First-principles data

With HSE06, we obtain for Cl interstitial in amorphous In-Zn-O (In:Zn = 1:3) (at a site where it rests at charge -1 as a chloride ion, with Cl bonded to Zn at 2.26 Å, Zn at 2.62 Å, Zn at 2.79 Å, In at 2.83 Å, Fermi level at the conduction band minimum, against ½Cl2) (remark: a learned potential made the glass; not checked against measurements; one site in one model; includes a lasting rearrangement of the glass) an energy required to form the defect in charge state -1 of -0.07 eV.

Calculations on the complexation reaction [IrCl5(H2O)]²⁻ + Cl⁻ = [IrCl6]³⁻ + H2O in water with r2SCAN-D4/SMD//B3LYP-D4 with no outer waters (remark: the same calculation in ωB97M-V/SMD missed its lab check; the method's mean absolute error on like measurements is 8.8 log units) yield a common logarithm of the equilibrium binding constant at 25 °C of -0.8.

Calculations on the reaction SiH2* → SiH* + H* on Mo(110) with harmonic transition-state theory on RPBE//rev-vdW-DF2 yield a log10 k_fwd (s⁻¹) at 200 °C of 11.4, a log10 k_fwd (s⁻¹) at 300 °C of 11.7, a log10 k_fwd (s⁻¹) at 400 °C of 11.8 and a base-10 logarithm of the per-site reverse rate constant in s⁻¹ at 300 °C and unit coverages of 8.8.

Calculations on an unsupported 10-cation-layer slab model of the rutile (P42/mnm) TiO2 (001) surface (under +2% biaxial strain, clean surfaces) with r2SCAN+rVV10 (remark: not checked against measurements) yield an ECoN in cation layer 7 (numbered from the side with the higher vacuum level) of 5.2, an ECoN in cation layer 8 (numbered from the side with the higher vacuum level) of 5.1, an ECoN in cation layer 9 (numbered from the side with the higher vacuum level) of 4.8 and an ECoN in cation layer 10 (numbered from the side with the higher vacuum level) of 3.8.